Calculated properties

Crystal; System; Theory; Remark; Result
MoO2Br2/SiH3N(CH3)2 thermal ALD of MoSi2 on Mo/Si-terminated tetragonal MoSi2(110); doses: 10 Pa for 2 s then 100 Pa for 10 s, with 5 s purges; a mean-field microkinetic model on r²SCAN+rVV10//rev-vdW-DF2 (worse than guessing on published processes); "this model missed its lab check; some by-products' volatility is assumed; no growth of MoSi2, with solid SiO2 favoured; that may be false, as this functional puts deposition too far uphill"; "net Mo growth per cycle (100 °C) 0.00 atoms/nm²; net Si growth per cycle (100 °C) 0.00 atoms/nm²; net Mo growth per cycle (300 °C) 0.00 atoms/nm²; net Si growth per cycle (300 °C) 0.00 atoms/nm²; net Mo growth per cycle (400 °C) 0.00 atoms/nm²; net Si growth per cycle (400 °C) 0.00 atoms/nm²"
thermally activated ALD of molybdenum on Mo(321) with [Mo(η6-PhEt)2] in the first half-cycle and CH3OH in the second; doses: 10 Pa for 2 s then 100 Pa for 10 s, with 5 s purges, PhEt: ethylbenzene; a mean-field microkinetic model on optB88-vdW//rev-vdW-DF2 (worse than guessing on published processes); "this model missed its lab check; every site acts as a step edge in the model; the precursor already loosens a ligand as it lands; the model has no sink for the precursor's carbon, so any that stays limits growth; saturation is unsure, as dense layers rebuild the surface; no growth of Mo, with solid C favoured; that may be false, as this functional puts deposition too far uphill; the precursor alone deposits more if its residues can form a compound"; net Mo growth per cycle (400 °C) 0.00 atoms/nm²